When tetragonal GeNb2 in No. 140 is calculated with DFT (r2SCAN), the formation energy is -0.43 eV per atom.
We ran DFT (r2SCAN) on monoclinic GeS2Sc4Se in No. 10 and found that its formation energy is -1.78 eV per atom.
We ran r2SCAN+rVV10 on Tl3Nd2NpS6 in C2/m and found that its formation energy is -1.62 eV per atom.
We ran r2SCAN+U on Rb6NiSi2O8 in P-1 and found that its formation energy is -2.23 eV per atom.
When RbMnPuS3 in Cmcm is calculated with r2SCAN+rVV10, the formation energy is -1.67 eV per atom.
When monoclinic Ni3S4Sn in No. 5 is calculated with DFT (r2SCAN), the formation energy is -0.39 eV per atom.
When tetragonal CoFe4 in No. 87 is calculated with DFT (r2SCAN), the formation energy is -0.10 eV per atom.
We ran r2SCAN+rVV10 on triclinic ordered AgTe0.5Se0.5 in No. 1 and found that its formation energy is 0.00 eV per atom.